DFT results

Calculations on the reaction C4H12NOSi* + H* → C4H13NOSi at a full inhibitor layer of bis(dimethylamino)dimethylsilane (bound by SiMe2(NMe2)2 + H* → SiC4H12N* + C2H7N; 3.1 per nm²) on amorphous Ta2O5 with 4.7 OH per 100 Å² of surface (A = 1.27 nm² per cell) with optB88-vdW//r2SCAN+rVV10 (remark: r2SCAN+rVV10 missed its lab check on layers' densities and losses; one patch of a glass that a learned potential made; the slab has a lower form) yield an activation energy of 0.58 eV, a reaction energy before product desorption of 0.55 eV, an E_rxn, separated final state of 2.26 eV and a ΔE_des (gaseous product) of 1.71 eV. Calculations on the calcium–ruthenium neutral-atom pair in isolation (lowest-energy electronic solution found, head-on encounter, energy as E_CM) with scalar-relativistic MP2 (remark: not checked against measurements) yield an internuclear separation at closest approach for E = 30 eV of 1.250 Å, an internuclear separation at closest approach for E = 100 eV of 1.013 Å, an internuclear separation at closest approach for E = 300 eV of 0.802 Å, an internuclear separation at closest approach for E = 1000 eV of 0.577 Å and an internuclear separation at closest approach for E = 3000 eV of 0.3955 Å. Calculations on a Si dangling bond bonded to two O atoms and one Si atom near the interface between SiO2 and Si(110) (1.4 Å into the amorphous SiO2 from interface 1, total charge 0, reaction: Si-H + HF → Si-F + H2) with r2SCAN + harmonic transition-state theory (remark: one path at one site in one model; only H's modes are counted; no tunnelling; not checked against measurements) yield a ratio of forward rate constants for H and D, k_f(H)/k_f(D), at 125 °C of 3.6 and a ratio of forward rate constants for H and D, k_f(H)/k_f(D), at 400 °C of 2.4. With RPBE, we obtain for the Si_Sc substitutional defect at the Al3Sc(111)/Ti(0001) coincidence-lattice interface (interfacial solute density of one atom per 0.87 nm², 1:4 surface cells in coincidence at 0°, titanium layer strained by -1.6% and -1.6%) (remark: the same calculation in r2SCAN missed its lab check; an idealized interface, with no sites tried inside the Ti; the conductor would break within itself first) a free-surface minus interface segregation energy per solute atom (Rice-Wang, negative = embrittling), with the solute on the Ti fracture surface of 0.88 eV. With r2SCAN+rVV10, we obtain for the band of the symmetric Si-C stretch of CH3 bonded to Si (mixed with the skeletal bend at Al bonded to four N; one mode per cell) at the reacting site after the step SiMe3(NMe2) → SiMe3* + NMe2* on bare AlN(10-10) (in-plane cell area of 0.9 nm²) (remark: not checked against measurements; the product may have lower forms) an integrated IR absorption intensity per cell, polarised along the surface normal of 9.2 km/mol. With r2SCAN, we obtain for a Ga atom (with a share of the trapped electrons; neighbours O at 1.85, 1.93 and 1.94 Å; nearest metal In at 2.71 Å; 1.51 Å from the defect) at an O vacancy (charge 0; the missing O was bonded to 1 In and 2 Ga; nearest metals Ga at 1.5 Å, In at 1.9 Å, Ga at 2.4 Å, Ga at 2.7 Å and Ga at 3.5 Å) in amorphous InGaO_x (In/Ga = 3/1) (remark: such values missed their lab check; a learned potential made the glass) a C_Q(⁷¹Ga) of 18.4 MHz and an EFG asymmetry parameter η of 0.38. Calculations on Sb incorporated on the Al sublattice in CuAu-ordered AlGaAs2 in P-4m2, No. 115 (alloy with ordered site occupancies) with HSE06 yield a r_min(Sb–As), charge state q = +2 of 2.59 Å and a magnitude of the Sb displacement from its lattice site for defect charge +2 of 0.01 Å. Calculations on the etch step (*Si)2SiF2 + H(g) → (*Si)SiHF2 + *Si• (H• breaking the Si-Si back bond; once the site has reacted with 1 F2) on Si(111) with one F on each top Si atom (surface area of 1.15 nm² per cell) with r2SCAN+rVV10 (remark: this method missed its lab check on barriers; an adsorbed atom starts beneath the surface; no saddle was found; semilocal DFT tends to lower or remove radicals' barriers) yield an E_TS − E_IS of 0.00 eV. Calculations on ligand dissociation (Ti(N(CH3)2)Cl2* → TiCl2* + N(CH3)2*) on the Al termination of γ-TiAl(110) with r2SCAN+rVV10//rev-vdW-DF2 (remark: this method puts whole depositions too far uphill; the energy of spin polarization is rev-vdW-DF2's; the slab's lower magnetic state isn't used) yield a reaction energy for separately adsorbed reactants and products of 0.40 eV. Calculations on the reaction cyclo[C(CH)CCCCHCH]* + O* → cyclo[C(C)CCCCHCH]* + OH* on Ru(10-15) with harmonic transition-state theory on optB88-vdW//rev-vdW-DF2 (remark: the same calculation in rev-vdW-DF2 missed its lab check on barriers) yield a log10(k_f/s⁻¹) at 200 °C, per site at unit coverages of -3.1, a log10(k_f/s⁻¹) at 300 °C, per site at unit coverages of -0.3, a log10(k_f/s⁻¹) at 400 °C, per site at unit coverages of 1.7 and a log10(k_rev/s⁻¹) at 300 °C, per site at unit coverages of 3.1. With r2SCAN-D4//PBE0-D3(BJ), we obtain for the gas-phase reaction In(NiPr2)3 → In(NiPr2)2 + NiPr2 (remark: not checked against measurements) a BDE_298 of 178.3 kJ mol⁻¹. Calculations on O incorporated on the As sublattice in zinc-blende GaAs in F-43m, No. 216 (neutral, off-center O, 1 unpaired electron) with PBEsol (remark: rough, as it relaxed to another structure than r2SCAN's; that move may be an artifact of one k-point) yield a minimum oxygen–gallium separation within the combined coordination environment of O and its starting site of 2.10 Å, an O–Ga stretching force constant for the nearest Ga among the neighbors of O and of its initial site of 2.1 eV/Å², a d(O–Ga) for the 2nd–4th closest Ga neighboring O or its starting site of 2.19 Å and an O–Ga bond-stretching force constant (2nd to 4th closest Ga atoms among the neighbours of O and of its original site) of 0.2 eV/Å². With harmonic transition-state theory on r2SCAN+rVV10//rev-vdW-DF2, we obtain for the formation of CH3NH* and H* from adsorbed CH3NH2 on (010)-oriented ScSi with Sc/Si surface termination (Miller indices for c < a < b) (remark: the same calculation in rev-vdW-DF2 missed its lab check on barriers) a log10(k_rev/s⁻¹) at 300 °C, per site at unit coverages of -1.5 and a log10 of the reactive sticking probability at 300 °C of -1.1. Calculations on a Zn atom (neighbours O at 1.93, 1.95 and 1.95 Å; nearest metal Ga at 2.70 Å; 2.26 Å from the defect) at an O vacancy (charge +1; the missing O was bonded to 2 Ga and 3 Zn; nearest metals Ga at 1.6 Å, Zn at 2.3 Å, Zn at 2.4 Å, Ga at 2.4 Å and Zn at 2.4 Å) in low-density non-crystalline InGaZnO4 (mass density 5.53 g/cm³) with r2SCAN (remark: a learned potential made the glass; this form is never the stable one in HSE06) yield a s-orbital spin population in the atom's PAW sphere of 0.001 electrons, a p-orbital spin population in the atom's PAW sphere of 0.005 electrons and an on-site d spin population (PAW sphere) of 0.015 electrons. Calculations on an O vacancy with added H near the interface of amorphous HfO2 on amorphous InGaZnO4 (1.1 Å into the amorphous HfO2 from interface 1) with HSE06 (remark: one site in one model) yield a total spin magnetisation in charge state +1 of 0.00 μ_B, a nearest-neighbor distance of the H atom, to Hf, charge state +1 of 2.132 Å and a net atomic charge on the H atom from IAO population analysis, charge state +1 of -0.39 e. Calculations on phenol adsorbed on bare W(110) (adsorbed without dissociation, 0.88/nm²) with r2SCAN+rVV10 yield a surface deformation energy of 0.28 eV, an adsorbate distortion energy of 2.29 eV, an interaction energy of the deformed adsorbate and surface of -5.73 eV and a non-local dispersion part of the adsorption energy of -0.78 eV.